Simulation summary

We ran BLYP on hexagonal Cu3Sn(0001) surface in P6_3/mmc (6.4 Å thin film) and found that its E_surf is 0.77 J/m2.

We ran PET-OMat-S (machine-learned potential) on fcc Ti(110) surface (11.5 Å thin film) and found that its E_surf is 1.77 J/m2. As measured, Ti (phase not stated) has a mean surface energy of 1.7 J/m² (high temperature, printed temperature unit doubtful).